{"compound": "Al1 Hf4 N4", "space_group": "I4/m", "system": "under 4 GPa", "method": "GAM", "density of states within about 0.2 eV of the Fermi level [states/eV per atom]": 0.468}
{"compound": "P2 Sc1 Zr1", "space_group": "R-3m", "method": "PBEsol", "density of states within about 0.2 eV of the Fermi level [states/eV per atom]": 0.377, "mean Fermi velocity [10⁵ m/s]": 6.337, "shear modulus (Hill average) [GPa]": 76.52, "Young's modulus (Hill average) [GPa]": 190.5, "elastic constant C11 [GPa]": 223.2, "elastic constant C12 [GPa]": 61.65}
{"compound": "Zr3Te2", "space_group": "I4/mmm", "method": "r²SCAN+D3(BJ)", "density of states within about 0.2 eV of the Fermi level [states/eV per atom]": 0.439}
{"compound": "As1 In2 N1", "space_group": "P-4m2", "system": "-0.8% equibiaxial strain in (001)", "method": "HSE06", "density of states within about 0.2 eV of the Fermi level [states/eV per atom]": 0.101}
{"compound": "Au1 Ca1 Si1", "space_group": "P4/nmm", "method": "vdW-DF-cx", "density of states within about 0.2 eV of the Fermi level [states/eV per atom]": 0.545}
{"compound": "Nb1 Si6 Ta1 V1", "space_group": "P2", "method": "r2SCAN", "density of states within about 0.2 eV of the Fermi level [states/eV per atom]": 0.392}
{"compound": "Nb1 Si1 W1", "space_group": "Fmmm", "method": "r2SCAN", "density of states within about 0.2 eV of the Fermi level [states/eV per atom]": 0.728, "Drude plasma energy (mean over directions) [eV]": 4.238, "resistivity times mean free path, ρλ (mean over directions) [10⁻¹⁶ Ω m²]": 11.57}
{"compound": "Au1 Nb2 V1", "space_group": "P4/mmm", "method": "r2SCAN", "density of states within about 0.2 eV of the Fermi level [states/eV per atom]": 0.850, "mean Fermi velocity [10⁵ m/s]": 3.963, "Drude plasma energy (mean over directions) [eV]": 5.060, "Drude plasma energy (in the basal plane) [eV]": 4.863, "Drude plasma energy (along c) [eV]": 5.433, "resistivity times mean free path, ρλ (mean over directions) [10⁻¹⁶ Ω m²]": 9.106}
{"compound": "Al4 Au1 Ca1 Ge2", "space_group": "R-3m", "method": "optB88-vdW", "density of states within about 0.2 eV of the Fermi level [states/eV per atom]": 0.169}
{"compound": "Al1 Rh1 Zn2", "space_group": "I-4m2", "method": "PBEsol", "density of states within about 0.2 eV of the Fermi level [states/eV per atom]": 0.331, "mean Fermi velocity [10⁵ m/s]": 5.929, "shear modulus (Hill average) [GPa]": 67.13, "Young's modulus (Hill average) [GPa]": 175.9, "elastic constant C11 [GPa]": 207.2, "elastic constant C12 [GPa]": 158.7}
{"compound": "Al1 Sr2 Zn2", "space_group": "Immm", "method": "LDA", "density of states within about 0.2 eV of the Fermi level [states/eV per atom]": 0.611}
{"compound": "Ba1 Ge1 Si1 Zn2", "space_group": "Imm2", "method": "PBEsol", "density of states within about 0.2 eV of the Fermi level [states/eV per atom]": 0.254, "shear modulus (Hill average) [GPa]": 37.54, "Young's modulus (Hill average) [GPa]": 93.69, "Drude plasma energy (mean over directions) [eV]": 3.768, "resistivity times mean free path, ρλ (mean over directions) [10⁻¹⁶ Ω m²]": 24.83, "Poisson's ratio (Hill average)": 0.248}
{"compound": "Al4 Ta1 Ti2", "space_group": "I4/mmm", "method": "HSE06", "density of states within about 0.2 eV of the Fermi level [states/eV per atom]": 0.371}
{"compound": "Cd1 In1 Ni1 Pd1", "space_group": "F-43m", "method": "HSEsol", "density of states within about 0.2 eV of the Fermi level [states/eV per atom]": 0.334, "mean Fermi velocity [10⁵ m/s]": 10.73}
{"compound": "Hf2 N4 V1 Zr1", "space_group": "P3m1", "method": "HSE12", "density of states within about 0.2 eV of the Fermi level [states/eV per atom]": 0.289}
{"compound": "Al1 Ba2 Zn3", "space_group": "Cm", "method": "HSE06", "density of states within about 0.2 eV of the Fermi level [states/eV per atom]": 0.572}
{"compound": "As2 Hf1 Zn1", "space_group": "R-3m", "method": "HSE06", "density of states within about 0.2 eV of the Fermi level [states/eV per atom]": 0.177, "mean Fermi velocity [10⁵ m/s]": 6.404}
{"compound": "C1 Ge2 Sn3", "space_group": "I-4m2", "system": "under uniaxial strain of +1% in the [001] direction", "method": "LDA", "density of states within about 0.2 eV of the Fermi level [states/eV per atom]": 0.162, "energy relative to the unstrained cell [meV/atom]": 0.505, "uniaxial stress, positive in tension [GPa]": 0.714}
{"compound": "Au3 Cu1", "space_group": "I4/mmm", "system": "+2.4% equibiaxial strain in (100)", "method": "r2SCAN", "density of states within about 0.2 eV of the Fermi level [states/eV per atom]": 0.257, "mean Fermi velocity [10⁵ m/s]": 11.91, "energy relative to the unstrained cell [meV/atom]": 1.339, "mean in-plane stress, positive in tension [GPa]": 0.591}
{"compound": "Rh2ZnSi", "space_group": "P4/mmm", "system": "on the lattice of Rh2ZnAl", "method": "SCAN", "density of states within about 0.2 eV of the Fermi level [states/eV per atom]": 0.322, "mean Fermi velocity [10⁵ m/s]": 4.908}
{"compound": "Cu5 Sc1", "space_group": "F-43m", "method": "HSE06", "remark": "doubtful: the k-mesh, or the interpolation on it, may be too coarse", "density of states within about 0.2 eV of the Fermi level [states/eV per atom]": 0.480}
{"compound": "Al2Y", "space_group": "I4/mmm", "system": "on the lattice of Mg2Y", "method": "HSE06", "density of states within about 0.2 eV of the Fermi level [states/eV per atom]": 0.762, "mean Fermi velocity [10⁵ m/s]": 5.670}
{"compound": "ordered Zr1.5Ti1.5Te2", "space_group": "Amm2", "system": "under uniaxial strain of -1% in the [100] direction", "method": "r²SCAN+D3(BJ)", "remark": "doubtful", "density of states within about 0.2 eV of the Fermi level [states/eV per atom]": 0.464}
{"compound": "Mo1 Pt4", "space_group": "I4/m", "system": "under biaxial strain of +1% in the (001) plane, other dimensions fixed", "method": "SCAN", "density of states within about 0.2 eV of the Fermi level [states/eV per atom]": 0.952}